Simulation summary

When Mn_Mo in the outermost atomic layer of Mo(111) is calculated with rev-vdW-DF2, the z(Mn) − z(top atoms of clean surface) is -0.03 angstrom, the Mn off-centering distance is 0.03 angstrom, the nearest-neighbor Mn–Mo distance is 2.43 angstrom, the net Bader charge of Mn is 0.04 e, the change in slab magnetic moment is 2.5 μB and the maximum atomic displacement d_max in the host is 0.03 angstrom.